Ca4Ni3(CN)2C [C2/m], interstitial H by r²SCAN => H–host binding energy for a single guest atom 0.37 eV, excess volume of the cell with one added H atom over the pristine cell 4.0 Å^3, change in total cell magnetisation on addition of one hydrogen atom 0.00 μB
Cd₅Te₄Se [P3m1], hydrogen in an interstitial position (Hᵢ) by r2SCAN+rVV10 (remark: may include the filling of a band) => H–host binding energy for a single guest atom -1.73 eV
TaV₂C₂ [R3̄m], hydrogen in an interstitial position (Hᵢ) by r²SCAN (remark: in a cell of 15 atoms) => H–host binding energy for a single guest atom 0.28 eV, excess volume of the cell with one added H atom over the pristine cell 2.2 Å^3
ErCoGa [Pnma], hydrogen in an interstitial position (Hᵢ) by r2SCAN+rVV10 (remark: 4f moments left out) => H–host binding energy for a single guest atom 0.29 eV, excess volume of the cell with one added H atom over the pristine cell 0.4 Å^3, change in total cell magnetisation on addition of one hydrogen atom 0.23 μB
half-Heusler NbCoSb, hydrogen in an interstitial position (Hᵢ) by r²SCAN => H–host binding energy for a single guest atom -0.10 eV, excess volume of the cell with one added H atom over the pristine cell 2.3 Å^3, change in total cell magnetisation on addition of one hydrogen atom -3.95 μB
Hf₅Zr₂N₂ [C2/m], hydrogen in an interstitial position (Hᵢ) by r²SCAN => H–host binding energy for a single guest atom 0.92 eV, excess volume of the cell with one added H atom over the pristine cell 2.4 Å^3, change in total cell magnetisation on addition of one hydrogen atom 0.00 μB
Li₂CuSn [F4̄3m], hydrogen in an interstitial position (Hᵢ) by r²SCAN => H–host binding energy for a single guest atom -0.51 eV, excess volume of the cell with one added H atom over the pristine cell 6.6 Å^3, change in total cell magnetisation on addition of one hydrogen atom 0.00 μB
Zr₄N₃ [C2/m], hydrogen in an interstitial position (Hᵢ) by r²SCAN => H–host binding energy for a single guest atom 0.56 eV, excess volume of the cell with one added H atom over the pristine cell -0.3 Å^3, change in total cell magnetisation on addition of one hydrogen atom 0.00 μB